{"formula": "the reaction 3 Mo(PF3)6(g) + 1/2 Si2H6(g) → Mo3Si(s) + 18 PF3(g) + 3/2 H2(g)", "xc": "optB88-vdW//rev-vdW-DF2", "remark": "this method missed its lab check, putting depositions too far uphill", "electronic contribution to the reaction energy [eV]": 8.21, "Gibbs reaction energy at 200 °C, all gases at 1 bar each [eV]": -5.46, "Gibbs reaction energy at 300 °C, all gases at 1 bar each [eV]": -8.03, "Gibbs reaction energy at 400 °C, all gases at 1 bar each [eV]": -10.55}
{"formula": "a-SiO₂ (4.1 OH/nm²)", "case": "MoO2Cl2 adsorbed on a full inhibitor layer of trimethoxy(propyl)silane (bound by Si(nPr)(OMe)3 + H* → SiC5H13O2* + CH4O; 2.8 per nm²), less one molecule per cell,, 1.45 nm² cell", "xc": "optB88-vdW//r2SCAN+rVV10", "remark": "not checked against measurements; one patch of a glass that a learned potential made; the slab has a lower form", "E_ads of the molecule (negative = bound) [eV]": -0.93}
{"formula": "β-Si3N4(0001) with 6.0 NH2 and 6.0 NH per nm²", "case": "band of the antisymmetric N-H stretch of weakly hydrogen-bonded NH2 bonded to Si (one mode per cell) at the reacting site after the step N-H* + HfCp(NMe2)3 → N-Hf(C5H5)(NMe2)2* + HNMe2, 1.5 nm² cell", "xc": "PBEsol", "remark": "the product may have lower forms", "average interatomic distance in the bonds that stretch [Å]": 1.022}
{"formula": "the aqueous reaction HCl + Sn(OH)3(OSi(OH)3) → Si(OH)4 + SnCl(OH)3", "case": "undissociated molecules at 1 mol/L in pure water, no explicit solvent", "xc": "r2SCAN-D4/SMD//B3LYP-D4", "remark": "checked against only a few measurements", "Gibbs free energy of reaction at 25 °C [kJ mol⁻¹]": -61.8}